First-principles data

In2GaSb3 [P3m1] / DFT-PBEsol (remark: without LO-TO splitting) / top zone-centre optical mode 207 cm^-1
tetradymite-type Sb2SeTe2, two-dimensional (2D) nanosheet, thickness of 2 layers / r²SCAN+D4 / cleavage energy 0.26 J m-2
Ga2CS [R3m], (11-20) surface, 5.3 Å thick film / HSE06@PBE / electron affinity 4.17 eV
Pd5CdAs [P4/mmm], neutral palladium vacancy (V_Pd) (12-fold site), supercell size: 28 atoms / DFT (r2SCAN) / density of states N(E) averaged over approximately EF ± 0.4 eV 0.341 states/eV per atom
Si5GeC2 [P-42m] / DFT-PBEsol / mass density 3.341 g/cm3 / average nearest-neighbor distance 2.055 angstrom / unit-cell edge length a 4.829 angstrom / c 5.053 angstrom / mean separation ⟨d⟩ between germanium and its 4 closest neighbors 2.311 angstrom / mean separation ⟨d⟩ between carbon and its 4 closest neighbors 1.976 angstrom
Mg3ZnCd2O6 [Pm] / MACE-MPA-0 (machine-learned potential) / ΔEf -1.99 eV atom⁻¹
HfSnS4 [P2/m], two-dimensional (2D) nanosheet, layer count 1 / rev-vdW-DF2 / electron affinity 6.45 eV
NiPtCd2Al8 [P2/m], neutral aluminum vacancy (V_Al) (next to 3 Cd and 1 Pt), supercell size: 24 atoms / DFT (LDA) / density of states N(E) averaged over approximately EF ± 0.4 eV 0.371 states/eV per atom
calcium magnesium silicide, (010)-oriented film, approx. thickness 9 Å, Na instead of the outermost Mg / DFT-PBEsol / density of states N(E) averaged over approximately EF ± 0.2 eV 0.622 states/eV per atom
manganosite (manganese(II) oxide), (001) surface, 8.7 Å thick film / optB88-vdW (remark: not the ground state) / work function Φ 3.09 eV
CsCuO [Cmcm], (100) surface, 8.9 Å film / DFT-PBEsol / electron affinity 1.66 eV
TiNb2Al9 [C2/m], (100) surface, 13.6 Å thick film / r²SCAN+rVV10 (remark: doubtful: it includes the strain energy of another functional's geometry) / γ_surf 2.00 J m-2
Mg2ZnO3 [Immm], (001) surface, 13.6 Å thick film / DFT-PBE / average nearest-neighbor distance 2.076 angstrom / film thickness (nucleus to nucleus) 12.09 angstrom / minimum nearest-neighbour distance 2.009 angstrom
scandium aluminate [R3c] / DFT-PBEsol / elastic stiffness constant C13 100.6 GPa / elastic stiffness constant C33 254.5 GPa / elastic stiffness constant C44 103.6 GPa / Poisson's ratio νH in the Hill approximation 0.271 / longitudinal sound velocity vl (polycrystalline) 8.967 km s⁻¹ / polycrystalline transverse sound velocity 5.025 km s⁻¹; vs lab value: ScAlO3 (Pnma): transverse speed of sound = 4.86 km/s (polycrystal, bulk density 4.15 g/cm3); ScAlO3 (perovskite, Pnma): longitudinal speed of sound = 10.08 km/s (isotropic aggregate)
SrF2 [I4/mmm], neutral Sr vacancy, under -2.25% of biaxial strain in the (001) plane, 24-atom cell / mBJ / total spin moment per cell 2 μB / maximum site-projected spin moment 0.252 μB
BiSb3S3Te3 [Cm], two-dimensional (2D) nanosheet, layer count 1 / r²SCAN+D3(BJ) / average nearest-neighbor distance 2.790 angstrom / thickness d from the bottommost to the topmost atom 7.027 angstrom / unit-cell edge length a 4.111 angstrom / cell length b 7.148 angstrom
Ti4Ta2NbMoC8 [Pm] / DFT (LDA) (remark: doubtful: it includes the strain energy of another functional's geometry) / ΔEf -0.72 eV atom⁻¹
indium monoselenide, two-dimensional (2D) nanosheet / DFT-PBEsol / IP 6.02 eV
HfPtS2Se2 [Pm] / MACE-MPA-0+D3(BJ) (machine-learned potential) / minimum optical phonon frequency ω_min at the Γ point (imaginary modes negative) 70.81 cm^-1
CoFe [P21/m], (010) surface, 7.9 Å thick film / DFT-PBEsol / density of states N(E) averaged over approximately EF ± 0.2 eV 0.979 states/eV per atom / DOS spin polarization near EF -66.56 % / maximum site-projected spin moment 2.732 μB
HfTiSi2 [P21/m] / DFT-PBEsol / minimum nearest-neighbour distance 2.409 angstrom
BiTaS4 [P-6m2], lead substitutional on bismuth (Pb_Bi), on 1 of 4 sublattice sites / DFT (LDA) (remark: doubtful: it includes the strain energy of another functional's geometry) / ΔE_sub 0.24 eV
Mg3Zn2O5 [Immm], arsenic substitutional on oxygen (As_O) (site 1 of 3), 10% As doping / DFT-PBEsol / unit-cell edge length a 3.148 angstrom / cell length b 4.208 angstrom / c 16.60 angstrom / average distance from the dopant site to its 6 nearest neighbors 2.599 angstrom / change in average atomic volume 15.66 %
GaAlN2 [P3m1], selenium substitutional on nitrogen (Se_N) (site 3 of 6), on 1 of 24 sublattice sites / DFT (r2SCAN) / ΔE_sub 5.30 eV
β-silicon nitride, (0001) surface, 4.3 Å thick film / RPBE (remark: doubtful: it includes the strain energy of another functional's geometry) / γ_surf 2.64 J m-2; vs lab value: Si3N4 (phase not stated): mean surface energy = 1.8 J/m² (clean powder)
LaAlTe3 [I-4m2], Ba substituting for La, 1 in 5 / DFT-PBEsol / ΔE_sub 0.89 eV
HfTi3Si8 [C222], germanium substitutional on silicon (Ge_Si) (site 1 of 3), on 1 of 16 sublattice sites / PW91 (remark: doubtful: it includes the strain energy of another functional's geometry) / ΔE_sub 0.28 eV
InAlNSb [P3m1], (11-20) surface, 3.9 Å film / PET-OMat-S (machine-learned potential) / γ_surf 0.15 J m-2
CdZn4S3Se2 [Cm], phosphorus substitutional on selenium (P_Se) (site 2 of 2), on 1 of 6 sublattice sites / vdW-DF-cx / computed widest DOS gap near the Fermi level EF 1.257 eV / computed energy gap between occupied and unoccupied states 0.000 eV
Li4WO4 [I4/m], (101) surface, 5.9 Å thick film / DFT-PBE / average nearest-neighbor distance 1.916 angstrom / film thickness (nucleus to nucleus) 4.896 angstrom / minimum nearest-neighbour distance 1.879 angstrom
antifluorite lithium selenide, (110) surface, 8.5 Å thick film / RPBE (remark: doubtful: it includes the strain energy of another functional's geometry) / γ_surf 0.45 J m-2
Cs2Pb2I3ClBr2 [Fmmm] / DFT-PBEsol / mean separation ⟨d⟩ between iodine and its 2 closest neighbors 3.132 angstrom